DFT results

When HgO (Pnma) is measured, the band gap is 1.9 eV (montroydite). Within LDA, montroydite (HgO) (space group Pnma) is found to have a calculated maximum gap around the Fermi energy of 1.117 eV and a calculated ε(lowest unoccupied) − ε(highest occupied) of 1.117 eV.
NiMo2W3 (space group #38) was studied in r2SCAN, where its formation enthalpy equals 0.2 eV atom⁻¹.
Within HSE06, a silver dopant on a zinc site (AgZn) (6-fold site) in tetragonal zinc orthotitanate (1/8 substitution) is found to have a substitution energy of 4.0 eV.
Sc2YLaO8 (space group #8) was studied in LC-ωPBE, where its energy at which optical absorption first reaches 10 per micrometre equals 11.41 eV, its reflectance at 589 nm equals 6.870 %, its 589 nm refractive index equals 1.710, its extinction coefficient κ (λ = 589 nm) equals 0.000, its 193 nm refractive index equals 1.799 and its extinction coefficient κ (λ = 193 nm) equals 0.000.
Within PET-OMat-S (machine-learned potential), Zr3HfCN3 (space group #99) is found to have a lowest optical phonon frequency at Γ (imaginary shown as negative) of 119.4 cm⁻¹.
The (110) surface of Rb2AcOsO6 (space group Fm-3m) (12.3 Å film) was studied in HSE06, where its work function Φ equals 3.4 eV.
Within HISS+SOC, a (110)-oriented NiPdPtMo surface (space group #99) (d_slab = 3.8 Å) is found to have an electronic density of states near the Fermi level (within about 0.2 eV) of 0.615 states/eV per atom.
Within PBEsol, ordered InP0.8Sb0.2 (space group #8) is found to have a formation enthalpy of -0.2 eV atom⁻¹.
Mn6MoTi5 (space group #71) was studied in r2SCAN, where its electronic density of states near the Fermi level (within about 0.4 eV) equals 0.950 states/eV per atom, its Voigt–Reuss–Hill shear modulus equals 87.30 GPa, its E_VRH equals 230.0 GPa, its polycrystalline Poisson's ratio ν (Hill average) equals 0.317, its longitudinal wave speed cL in a polycrystal equals 6.779 km/s and its transverse elastic wave velocity in the polycrystal equals 3.508 km/s.
Within SOGGA11, a molybdenum dopant on an indium site (MoIn) in indium germanate (space group #141) (1/8 substitution) (remark: doubtful: the moment doesn't fit the electron count, so bands are partly filled on this k-mesh) is found to have a net spin magnetisation per cell of 2.889 μB and a maximum local spin moment of 2.352 μB.
Hf6PtIn2 (space group P-62m) was studied in r2SCAN, where its cell parameter a equals 8.067 Å and its unit-cell edge length c equals 3.416 Å.
Experiment gives ZnTiO3 (R-3) a band gap of 3.06 eV. Within HSE06, LiNbO3-type ZnTiO3 (space group R3c) is found to have a calculated maximum gap around the Fermi energy of 4.485 eV and a calculated ε(lowest unoccupied) − ε(highest occupied) of 4.485 eV.
Within r²SCAN+D3(BJ)-ATM, a sheet of In5GaSe3S3 (space group Cm) (2 layers) is found to have a calculated minimum direct energy gap of 1.663 eV.
Pb3S2Se (space group Cm) was studied in r2SCAN, where its cell parameter a equals 17.04 Å, its b-axis length equals 4.165 Å and its unit-cell edge length c equals 10.54 Å.
A free-standing 2D crystal of SnGaTe (space group #166) (layer count 2) was studied in LDA (remark: doubtful), where its work function Φ equals 4.4 eV.
a (11-20)-oriented TlMgCsCl6 surface (space group #149) (d_slab = 6.6 Å) was studied in HLE16, where its CBM depth below vacuum equals 6.7 eV.
Within PBEsol, ZnBeS2 (space group #31) is found to have a cell parameter a of 3.592 Å, a b-axis length of 7.233 Å, a unit-cell edge length c of 5.096 Å, a ρ_calc of 3.474 g cm⁻³, a mean distance to the closest neighbouring atom of 2.144 Å and an average distance between Zn and its 4 nearest neighbours of 2.301 Å.
Cd2Sn2PSb3 (space group C2) was studied in HSE06, where its calculated energy band gap equals 0.3 eV.
A neutral Ba vacancy in Ba2Pd4GaSb3 (space group P-4m2) (30-atom cell, from the pure elements) was studied in BEEF-vdW (remark: doubtful: it includes the strain energy of another functional's geometry), where its E_form equals 3.4 eV.
Within PBEsol, the (001) surface of Co3Si (space group Cmcm) (10.9 Å film) is found to have a net magnetization of 0.7 μB/atom.
a (11-20)-oriented Cu3PtCo3 surface (space group #160) (d_slab = 5.1 Å) was studied in PBEsol, where its work function Φ equals 4.7 eV.
GaNi3Ca2Ge4 (space group #115) was studied in LDA, where its electronic density of states near the Fermi level (within about 0.4 eV) equals 0.462 states/eV per atom.
Within r²SCAN+rVV10, a (001)-oriented Mn4NbP2 surface (space group #136) (d_slab = 5.4 Å) is found to have an electronic density of states near the Fermi level (within about 0.4 eV) of 1.086 states/eV per atom.
A free-standing 2D crystal of uranyl fluoride (space group #166) (layer count 2) was studied in rVV10+SOC, where its E_vac − E_VBM equals 8.9 eV.